- CoF6Pt [#163], neutral vacant platinum site, supercell of 48 atoms: PBEsol+DMFT largest local d moment surviving at long times in the paramagnet 3.806 Bohr magnetons, largest instantaneous d-shell magnetic moment 3.831 Bohr magnetons